At the PBE+D3 level, germanium replacing indium (Ge_In) in Al3GaIn2N6 (space group P31m, trigonal) (on 1 of 6 sublattice sites) (remark: doubtful: it includes the strain energy of another functional's geometry) shows a substitution energy E_sub of 0.36 eV. At the DFT (PBE) level, indium replacing titanium (In_Ti) in TiScN2 (space group Pmmn, orthorhombic) (on 1 of 8 sublattice sites) shows a substitution energy E_sub of 5.19 eV. According to DFT-LDA, gallium replacing tin (Ga_Sn) in SnGe7 (space group Cm, monoclinic) (on 1 of 4 sublattice sites) has a substitution energy E_sub of -0.24 eV. At the r2SCAN meta-GGA level, antimony replacing germanium (Sb_Ge) (next to 1 Ge and 3 Sn) in SnGe3 (space group P3m1, trigonal) (on 1 of 27 sublattice sites) (remark: doubtful: it includes the strain energy of another functional's geometry) shows a substitution energy E_sub of 0.58 eV. At the DFT (PBEsol) level, magnesium replacing cobalt (Mg_Co) in double perovskite WCoBa2O6 (on 1 of 4 sublattice sites) shows a substitution energy E_sub of -4.48 eV. According to DFT (PBE), Sb substituting for Ge (site 2 of 2) in Pt2Ge (space group P31m) (1 in 9) has a substitution energy E_sub of 0.68 eV. According to r2SCAN meta-GGA, cadmium replacing lithium (Cd_Li) (4-fold site) in LiH2N (space group C2, monoclinic) (on 1 of 8 sublattice sites) (remark: doubtful: it includes the strain energy of another functional's geometry) has a substitution energy E_sub of 3.49 eV. At the r²SCAN+D3(BJ) level, niobium replacing hafnium (Nb_Hf) in ZrHfS3Te (space group P3m1, trigonal) (on 1 of 4 sublattice sites) shows a substitution energy E_sub of 2.64 eV. According to SevenNet-0 (machine-learned potential), sodium replacing strontium (Na_Sr) in RuHfSr2O6 (space group I4/m, tetragonal) (on 1 of 6 sublattice sites) has a substitution energy E_sub of 2.79 eV. At the MACE-MPA-0 (machine-learned potential) level, phosphorus replacing oxygen (P_O) (site 1 of 3) in lead titanate (PbTiO3) (space group Pmm2, orthorhombic) (doped at 1 in 18, biaxially strained by +0.75% in the (100) plane) shows a substitution energy E_sub of 5.76 eV. At the DFT-LDA level, Mn substituting for Sb (next to 6 Se) in GeSb2Se2Te2 (space group R3m) (1 in 8) (remark: doubtful: it includes the strain energy of another functional's geometry) shows a substitution energy E_sub of -0.10 eV. At the r²SCAN+SOC level, tantalum replacing tungsten (Ta_W) (site 2 of 2) in tungsten mononitride (WN) (space group P6_3/mmc, hexagonal) (on 1 of 16 sublattice sites) (remark: doubtful: it includes the strain energy of another functional's geometry) shows a substitution energy E_sub of -1.97 eV. At the DFT (PBEsol) level, scandium replacing zirconium (Sc_Zr) in C15 V2Zr (on 1 of 8 sublattice sites) shows a substitution energy E_sub of 0.72 eV. At the PET-OMAD-S (machine-learned potential) level, strontium replacing barium (Sr_Ba) in Ba3N (space group P6_3/mcm, hexagonal) (on 1 of 18 sublattice sites) shows a substitution energy E_sub of -0.15 eV. At the DFT-LDA level, carbon replacing germanium (C_Ge) in a sheet of germanium selenide (GeSe) (+0.75% in-plane biaxial strain, 1 in 16 substituted) shows a substitution energy E_sub of 3.54 eV. At the DFT (PBEsol) level, Al substituting for Si (next to 1 Pd, 5 Pt and 2 Si) in Pt3PdGeSi3 (space group Pm) (1 in 12) shows a substitution energy E_sub of -0.74 eV. At the PET-OMat-S+D3(BJ) (machine-learned potential) level, bismuth replacing tellurium (Bi_Te) in MoSeTe (space group P-6m2, hexagonal) (on 1 of 8 sublattice sites) shows a substitution energy E_sub of 1.07 eV. At the DFT (PBE) level, Mn substituting for Ni in CoNi3Si8 (space group Pm-3m) (1 in 6) (remark: doubtful: it includes the strain energy of another functional's geometry) shows a substitution energy E_sub of 0.45 eV. At the DFT (PBEsol) level, Li substituting for Zn in CdZnTe2 (space group P3m1) (1 in 9) (remark: doubtful: it includes the strain energy of another functional's geometry) shows a substitution energy E_sub of -0.37 eV. According to DFT (PBE), gallium replacing germanium (Ga_Ge) (site 1 of 8) in Ge4Si (space group Cm, monoclinic) (on 1 of 24 sublattice sites) (remark: doubtful) has a substitution energy E_sub of 0.19 eV. According to PET-MAD-S 1.6 (machine-learned potential), sulfur replacing arsenic (S_As) (next to 3 Al and 1 Ga) in Al4GaAs5 (space group Cm, monoclinic) (on 1 of 15 sublattice sites) has a substitution energy E_sub of -0.55 eV. At the DFT (PBEsol) level, lead replacing tin (Pb_Sn) (site 3 of 4) in Sn8Cu5Au3 (space group P2/m, monoclinic) (on 1 of 16 sublattice sites) shows a substitution energy E_sub of 0.43 eV. At the r2SCAN meta-GGA level, copper replacing silver (Cu_Ag) in silver chromium diselenide (AgCrSe2) (space group R3m, rhombohedral) (on 1 of 7 sublattice sites) shows a substitution energy E_sub of 0.23 eV. At the SevenNet-l3i5 (machine-learned potential) level, phosphorus replacing nitrogen (P_N) in ZrTiN2 (space group R-3m, rhombohedral) (on 1 of 14 sublattice sites) shows a substitution energy E_sub of 2.31 eV.